DFT results

Calculations on NbWS4 (P-6m2) with vdW-DF3-opt2 yield a net spin moment of 0.00 μB per atom.